First-principles data

compound  case  functional  remark  effective correlation energy U [eV]
nitrogen substituting for oxygen in amorphous InGaZnO$_4$  first shell of the O site before the defect is introduced: Ga at 1.89 Å, Zn at 1.95 Å, In at 2.12 Å  DD-PBE0  a learned potential made the glass; not checked against measurements, and a related check on crystals missed; a single hole may be bound too weakly; one site in one model; includes a lasting rearrangement of the glass  0.09